Crystal; Symmetry; Case; Theory; S (600 K, doping 1e+18 cm⁻³) [μV/K]; S (600 K, doping 1e+19 cm⁻³) [μV/K]; S (600 K, doping 1e+20 cm⁻³) [μV/K]; S (600 K, doping 1e+21 cm⁻³) [μV/K]
tetragonal Ba2AgCuS2F2; #115; free holes; HSE06+SOC; 692; 493; 295; 102
tetragonal Ca5As3F; #140; conduction-band electrons; r²SCAN+SOC; -628; -430; -240; -87
hexagonal ordered W0.5Mo0.5S2; #187; free holes; HSE06+SOC; 533; 336; 153; 57
monoclinic Cd2Sn2As3P; #5; free holes; HSE06+SOC; 527; 347; 184; 77